[PBEsol at r2SCAN's lattice] c-Si, defect pair of the nitrogen interstitial and the nitrogen interstitial, charge 0, C2h symmetry, local vibrational mode: the 3rd highest of 8, shared by the defect's N and N: harmonic vibrational frequency (64-site supercell, single k-point) = 754 1/cm
[r2SCAN+rVV10] α-cristobalite SiO2(101) with 4.9 single silanols per nm², band of the bend of OH bonded to Si (mixed with the rock of CH3 bonded to C; the highest in wavenumber of 3 such; one mode per cell) at the reacting site after the step O-H* + Mo(NtBu)2(NMe2)2 → O-Mo(NtBu)2(NMe2)* + HNMe2, 1.6 nm² cell (remark: such values missed their lab check in r2SCAN+rVV10; the product may have lower forms): ν̃_harm = 1049 1/cm
[DFT-PBEsol] β-Si₃N₄(0001) (NH₂: 6.0 nm⁻², NH: 6.0 nm⁻²), band of the scissor of NH2 bonded to Si (one mode per cell) at the reacting site before the step N-MoCl4* + NH3 → N-MoCl3(NH2)* + HCl (earlier: MoCl5 binds at N-H and loses Cl as HCl; one surface proton had also moved), 1.5 nm² supercell (remark: such values missed their lab check in r2SCAN+rVV10): ν̃_harm = 1459 1/cm
[DFT-PBEsol] hydroxylated monoclinic HfO2(-111), with 2.3 terminal OH and 2.3 bridging OH per nm², band of the Hf-O stretch of OH bonded to two Hf (mixed with the skeletal bend at Hf bonded to two Cl and four O; one mode per cell) at the reacting site after the step O-HfCl3* + H2O → O-HfCl2(OH)* + HCl (earlier: HfCl4 binds at O-H and loses Cl as HCl), 1.3 nm² cell (remark: such values missed their lab check in r2SCAN+rVV10; the product may have lower forms; less sure, as it couples to atoms that were held): ν̃_harm = 427 1/cm